Calculated properties

hybrid DFT (HSE06) gives a thin (11-20)-oriented layer of PdSe (palladium(II) selenide) (approx. thickness 11 Å, Te instead of the outermost Se) a computed electronic band gap of 0.00 eV.

hybrid DFT (HSE06) predicts that Rb2Al2Se3S (P1) has a cell volume per atom of 32.0 Å^3/atom.

DFT-LDA predicts that Pb substituting for Mg in MgLaCuGa (F-43m) (1 in 8) (remark: doubtful: it includes the strain energy of another functional's geometry) has a substitutional energy of 0.16 eV.

hybrid DFT (HSE06) gives a thin (001)-oriented layer of CoNi2 (approx. thickness 10 Å, Si instead of the outermost Ni) a computed electronic band gap of 0.00 eV.

WC gives the (001) orthorhombic Li9BiSb2 surface (Immm) (20.8 Å slab) (remark: doubtful: it includes the strain energy of another functional's geometry) a specific surface energy of 0.60 J/m2.

DFT (r2SCAN) gives monoclinic YSc2Hf3C6 (C2/m) an average distance between C and its 6 nearest neighbours of 2.364 angstrom.

DFT (PBEsol) predicts that Au substituting for Ru in CaRu2Ga3 (Cmcm) (1 in 8) has a substitutional energy of -0.31 eV.

DFT (PBEsol) predicts that a neutral Zr-on-Bi antisite defect (ZrBi) (site 2 of 2) in rhombohedral CaBi2ZrO6 (R3) (30-atom supercell) has a total spin moment per cell of 1 Bohr magnetons.

DFT (PBEsol) predicts that a neutral I-on-Br antisite defect (IBr) (2-fold site) in monoclinic Zn3AsBr2I (Pm) (28-atom host supercell, chemical potentials taken from the elemental phases) has an energy of formation of 0.40 eV.

DFT (PBEsol) predicts that hexagonal TiBiSe2 (P-6m2) has a density of electronic states g(E) within roughly 0.2 eV on either side of the Fermi level of 0.680 states/eV per atom, an average electron speed at the Fermi level of 4.139 10⁵ m/s and a largest atomic spin magnetic moment of 0.203 Bohr magnetons.

HISS+SOC gives the (100) orthorhombic Pb5S3SeTe surface (Imm2) (4.3 Å slab) a computed minimum vertical band gap of 1.430 eV.

DFT-LDA predicts that triclinic BiSbSe4 (P-1) (remark: doubtful: it includes the strain energy of another functional's geometry) has an enthalpy of mixing ΔH_mix from the C2/m end members SbSe2 and BiSe2 of 0.518 meV atom⁻¹.

HSE12 predicts that the (100) tetragonal MgPt5Al2 surface (I4/mmm) (4.0 Å slab) (remark: doubtful) has a workfunction of 4.58 eV.

r2SCAN+SOC gives the (100) tetragonal SrScAs surface (I4/mmm) (6.6 Å slab) (remark: doubtful: it includes the strain energy of another functional's geometry) a specific surface energy of 0.85 J/m2.

DFT (r2SCAN) gives Pb at the In position (PbIn) in trigonal LaCuIn (P31m) (1 out of 9) a lattice constant a of 7.593 angstrom, a cell length c of 4.267 angstrom, a mean distance between the dopant and its 12 nearest neighbours of 3.238 angstrom and a relative change in mean atomic volume of 0.571 %.

BEEF-vdW gives Se at the P position (SeP) in tetragonal UPTe (I4/mmm) (1 out of 10) (remark: doubtful: it includes the strain energy of another functional's geometry) a substitutional energy of -0.31 eV.